(100) ThN2H2 surface (Pnma) by r2SCAN+rVV10 -> surface energy 0.7 J/m²
B2 YRh (Pm-3m), (211) surface by PBE -> surface energy 1.4 J/m²
(103) Ni2B2O surface (I4/mmm), NM calculation by PBE -> surface energy 1.8 J/m²
(103) Ni2SrAs2 surface (I4/mmm), NM calculation by r2SCAN -> surface energy 0.6 J/m²
ThRhBC (P4/nmm), (110) surface by r2SCAN -> surface energy 1.6 J/m²
(210) LiCs4SiO4 surface (P-4) by PBE -> surface energy 0.0 J/m²
LiNb2O4 (P-3m1), (0001) surface by r2SCAN -> surface energy 0.1 J/m²
Sn2GeN4 (Fd-3m), (311) surface by r2SCAN+rVV10 (remark: may be polar) -> surface energy 2.0 J/m²
Ba3Ir2Ga (P63/mmc), (21-30) surface by r2SCAN -> surface energy 0.6 J/m²
(001) PtBaLi surface (P4/nmm) by r2SCAN -> surface energy 0.4 J/m²
(20-1) Pt5Pd2Ba13 surface (C2/m) by r2SCAN+rVV10 -> surface energy 0.3 J/m²
(001) Ir2CsSi2 surface (I4/mmm), another cut of the same face by r2SCAN -> surface energy 0.6 J/m²
(10-11) AuYSi surface (P6_3mc) by PBE -> surface energy 1.3 J/m²
(20-21) ZnBaGe surface (P-6m2) by PBE -> surface energy 0.7 J/m²
K2ZrO3 (potassium metazirconate) (P6_3/mcm), (11-22) surface plane, another cut of the same face by r2SCAN -> surface energy 0.7 J/m²
CsCaAs (P63/mmc), (10-11) surface by r2SCAN+rVV10 -> surface energy 0.1 J/m²